Simulation summary

[r2SCAN+rVV10] aminated (001)-oriented monoclinic HfO2 with surface densities of 3.8 nm⁻² for bridging NH2 and 3.8 nm⁻² for bridging OH, surface Hf atom (bonded to 5 O, and to F of the adsorbate; 1.4 Å below the adsorbate-free surface's top heavy atom) beside reacted WF6 (split into F5H2NW (with NH2 from the slab, on Hf and O) and F (on Hf)), surface coverage 0.95 nm⁻² (remark: the surface is metastable, as it has a lower form; other products may be lower): shortest Hf–O bond length = 1.95 Å, longest Hf-O bond distance = 2.18 Å, interatomic distance of the Hf-F bond (substrate to adsorbate) = 2.08 Å